{"compound": "H-covered AlN(0001)-2×2 with N adatoms", "system": "neutral Sb atom on N's site, cell area 1.00 nm²", "method": "rev-vdW-DF2//r2SCAN+rVV10", "remark": "r2SCAN+rVV10 missed its lab check; includes a rearrangement of the surface", "segregation energy from the sixth atomic layer to an adatom's place (negative if favourable) [eV]": -7.45, "segregation energy from the sixth atomic layer to the second atomic layer (negative if favourable) [eV]": -7.36, "segregation energy from the sixth atomic layer to the fourth atomic layer (negative if favourable) [eV]": -0.70}